Calculated properties

When a neutral Co vacancy in FeCo2PtNi4 (space group P4mm) (32-atom cell, from the pure elements) is calculated with PET-OMat-S (machine-learned potential), the defect formation enthalpy ΔHf is 1.59 eV.